Compound  Space group  Case  Theory  Remark  Result  lab value
GeSSe  -  V_Se^{×} in a sheet, under -1% of biaxial strain in its plane, 36-atom cell, from the pure elements  SevenNet-0 (machine-learned potential)  -  defect formation energy -0.08 eV  -
MnFeCoGa  F-43m, cubic  Fe_Ga^{×}, 32-atom cell  DFT (PBEsol)  doubtful  density of electronic states g(E) within roughly 0.4 eV on either side of the Fermi level 0.855 states/eV per atom; spin polarisation of the electronic states near the Fermi level 63.30 %; total spin magnetic moment of the cell 29.11 μB; largest local magnetic moment (spin contribution) 2.771 μB  -
(11-20) Al2O3 surface  R3m, rhombohedral  4.5 Å film  DFT (PBEsol)  -  calculated band gap Eg 2.89 eV  bulk Al2O3 (phase not stated): band gap 8.8 eV (approximate)
Sb4S3Te3  -  Cl substituting for S (5-fold site) in a sheet, 1 in 6  DFT (PBEsol)  -  calculated largest energy gap near the Fermi level 0.416 eV; calculated E_gap (HOMO-LUMO) 0.000 eV  -